Relaxed structures from a DFT study of an adlayer of EtCp on Al/Ru-terminated RuAl(110)

They can include metastable forms and reference structures, such as a clean host or a free molecule. Learned potentials proposed many of the starting structures, and made any amorphous part.

A slab (Al56C56H72Ru56), relaxed in rev-vdW-DF2 with the first 56 atoms held:
240
Lattice="14.6617 0 0 -4.8872 12.0953 0 0 0 27.5" pbc="T T F"
Al 3.665 0 6
Al 10.996 0 6
Ru 1.222 0.864 6
Ru 8.553 0.864 6
Al 6.109 1.728 6
Al 13.44 1.728 6
Ru 3.665 2.592 6
Ru 10.996 2.592 6
Al 1.222 3.456 6
Al 8.553 3.456 6
Ru -1.222 4.32 6
Ru 6.109 4.32 6
Al 3.665 5.184 6
Al 10.996 5.184 6
Ru 1.222 6.048 6
Ru 8.553 6.048 6
Al -1.222 6.912 6
Al 6.109 6.912 6
Ru 3.665 7.776 6
Ru 10.996 7.776 6
Al 1.222 8.639 6
Al 8.553 8.639 6
Ru -1.222 9.503 6
Ru 6.109 9.503 6
Al -3.665 10.367 6
Al 3.665 10.367 6
Ru 1.222 11.231 6
Ru 8.553 11.231 6
Al 0 0 8.116
Al 7.331 0 8.116
Ru 4.887 0.864 8.116
Ru 12.218 0.864 8.116
Al 2.444 1.728 8.116
Al 9.774 1.728 8.116
Ru 0 2.592 8.116
Ru 7.331 2.592 8.116
Al 4.887 3.456 8.116
Al 12.218 3.456 8.116
Ru 2.444 4.32 8.116
Ru 9.774 4.32 8.116
Al 0 5.184 8.116
Al 7.331 5.184 8.116
Ru -2.444 6.048 8.116
Ru 4.887 6.048 8.116
Al 2.444 6.912 8.116
Al 9.774 6.912 8.116
Ru 0 7.776 8.116
Ru 7.331 7.776 8.116
Al -2.444 8.639 8.116
Al 4.887 8.639 8.116
Ru 2.444 9.503 8.116
Ru 9.774 9.503 8.116
Al 0 10.367 8.116
Al 7.331 10.367 8.116
Ru -2.444 11.231 8.116
Ru 4.887 11.231 8.116
Al 11.031 0.019 10.24
Ru 1.233 0.853 10.199
Ru 8.558 0.858 10.212
Al 13.438 1.721 10.216
Ru 11.008 2.59 10.246
Al 1.25 3.497 10.222
Al 8.586 3.457 10.182
Ru -1.255 4.34 10.25
Ru 6.122 4.277 10.209
Al 3.65 5.158 10.227
Ru 8.52 6.043 10.169
Ru 1.209 6.061 10.243
Al 6.113 6.916 10.222
Ru 3.671 7.755 10.192
Ru 10.993 7.783 10.202
Al 1.247 8.645 10.249
Al 8.522 8.647 10.202
Ru -1.202 9.494 10.185
Ru 6.096 9.514 10.2
Al 3.646 10.341 10.248
Al -3.624 10.379 10.222
Ru 1.218 11.22 10.194
Ru 8.573 11.231 10.237
Al -1.214 12.092 10.249
Al 6.095 1.699 10.253
Ru 3.662 2.579 10.259
Al 10.961 5.182 10.269
Al -1.24 6.904 10.282
Al 9.668 6.895 12.111
Al 2.453 6.905 12.246
Al -2.387 8.665 12.233
Ru 9.779 9.506 12.241
Al 0.033 10.366 12.243
Al 2.427 12.048 12.193
Al 0.063 0.009 12.278
Al 2.418 1.716 12.308
Al 9.831 1.686 12.29
Ru -0.011 2.598 12.277
Ru 7.366 2.622 12.329
Al 4.896 3.43 12.277
Al 12.166 3.492 12.286
Al -0.064 5.224 12.323
Al 7.307 5.231 12.259
Ru 4.87 5.973 12.314
Al 4.873 8.548 12.267
Al 7.288 10.392 12.275
Ru 4.833 11.233 12.341
Ru 0.014 7.83 12.419
Ru 7.293 7.864 12.412
Ru -2.441 11.226 12.443
Ru 4.915 0.855 12.49
Ru 12.304 0.873 12.52
Ru 9.7 4.31 12.506
Ru 12.072 6.085 12.532
Ru 2.527 9.467 12.491
Ru 2.406 4.361 12.57
C 6.559 0.777 14.089
C 10.456 6.919 14.135
H 5.387 10.96 14.145
C 0.027 1.577 14.224
C 4.819 4.788 14.205
C 9.554 5.72 14.205
H 8.271 7.769 14.161
H 1.176 8.023 14.194
H 2.294 11.956 14.216
C 13.739 0.404 14.311
C 12.469 2.291 14.275
C -0.783 2.762 14.259
C 3.724 3.752 14.285
C 4.157 6.071 14.308
H 10.053 7.921 14.301
H -1.744 10.673 14.27
C 2.696 5.775 14.353
H 4.684 8.572 14.386
C 3.846 9.299 14.385
C 4.308 10.699 14.434
C 7.285 2.013 14.472
H 8.38 1.997 14.517
C 12.417 0.896 14.636
H 3.951 2.733 14.594
H 11.657 2.916 14.614
C 10.395 4.608 14.581
C 11.804 5.157 14.611
C 11.766 6.579 14.593
H 0.982 1.494 14.733
C 2.49 4.382 14.698
H 5.758 4.572 14.713
H 8.593 5.84 14.706
H 1.995 6.514 14.742
C 0.187 7.977 14.705
C 7.327 8.018 14.694
C -2.709 11.092 14.674
H 9.214 11.535 14.682
H -0.485 3.645 14.814
C 5.348 0.74 14.883
H 10.951 9.108 14.933
H 4.578 6.846 14.951
H -2.182 7.269 15.03
H 0.111 10.187 14.989
H 7.792 10.188 15.005
H 12.611 4.64 15.121
H -0.128 11.943 15.07
C -3.596 10.12 15.288
C -0.186 9.21 15.36
C 7.3 9.297 15.382
H 2.903 0.941 15.526
H -0.008 5.868 15.474
H 6.654 6.003 15.469
C 2.967 9.144 15.534
H 10.54 0.948 15.59
C 6.589 2.536 15.613
H 8.809 3.635 15.597
C 6.742 7.076 15.621
C 3.717 11.296 15.559
C 2.281 0.061 15.651
C 11.507 0.447 15.735
C -0.129 6.931 15.66
H 6.417 11.47 15.713
C 9.87 3.832 15.78
H 8.735 0.228 15.89
C 5.471 1.764 15.893
H 10.35 2.852 15.909
C 1.764 3.933 15.938
H 2.523 8.211 15.881
H 1.796 2.837 16.017
H 0.705 4.213 15.955
H 6.941 3.359 16.236
C 2.891 10.348 16.225
C -4.051 10.605 16.497
C -0.774 8.929 16.572
C 6.641 9.146 16.582
C 6.286 7.752 16.737
C -3.426 11.882 16.737
C -0.738 7.501 16.772
H 3.687 2.325 16.96
H 9.499 5.602 17.014
C 12.088 0.816 17.107
H 3.537 4.489 17.104
C 10.011 4.629 17.086
C 4.657 1.839 17.151
H 12.324 1.892 17.175
C 2.443 4.589 17.154
H 2.209 5.664 17.187
H 9.933 10.086 17.177
H 13.015 0.254 17.291
H -1.218 4.743 17.287
H 11.066 4.817 17.333
H -1.175 9.654 17.282
H 6.427 9.927 17.313
H 1.282 11.28 17.274
H 4.398 0.809 17.453
C 2.137 10.613 17.492
H 5.293 6.119 17.68
H -2.486 6.896 17.819
H 11.373 0.571 17.908
H 1.794 1.578 17.863
H 9.564 4.07 17.923
C -1.387 6.824 17.944
C 5.578 7.159 17.915
H 1.696 9.67 17.853
C 1.3 0.602 17.985
H 5.553 3.615 18.073
H 2.099 4.132 18.095
H 4.632 7.706 18.094
H 0.233 0.82 18.165
C -0.996 5.365 18.169
H 8.297 0.127 18.255
C 5.351 2.558 18.308
H 0.078 5.273 18.38
H 6.312 2.08 18.552
C 3.008 11.251 18.581
H 3.861 10.602 18.832
H -1.169 7.406 18.857
H -1.547 4.936 19.019
H 7.35 6.609 19.061
H -1.938 11.796 19.1
H 4.72 2.537 19.208
C 6.421 7.183 19.198
C -3.014 11.992 19.225
H -3.509 11.023 19.39
H 6.704 8.212 19.465
H 2.426 11.422 19.499
H 5.87 6.751 20.047
H 1.737 0.507 20.13
